Calculated properties

DD-RSH-CAM with spin-orbit coupling predicts that CaGaGeN3 [Cc] has a calculated DD-RSH-CAM Eg(min. direct) − Eg(fundamental) of 0.00 eV.